Calculated properties

We ran r2SCAN+rVV10 on an isolated Cl adatom on Mo(110) (remark: not checked against measurements) and found that its ΔE_ads from the free atom (negative = exothermic) is -4.565 eV.